Simulation summary

Formula	Space group	Functional	Inverse range of the screening [Å⁻¹]
monoclinic K₆Si₂O₇	#14	a fit to the RPA's screening (on r²SCAN's bands)	1.36